r2SCAN gives YMnAlS$_{4}$ [Imma, no. 74] a net magnetic moment of 0.0 μB per atom.
r2SCAN gives Cu2InF6 [C2/m] a net magnetic moment of 0.1 μB per atom.
r2SCAN+rVV10 predicts that La$_{5}$Sn$_{2}$Te$_{2}$ [Cmce, no. 64] has a net magnetic moment of 0.0 μB per atom.
r2SCAN+U predicts that KAgPuCl$_{5}$ [C2/c, no. 15] has a net magnetic moment of 0.6 μB per atom.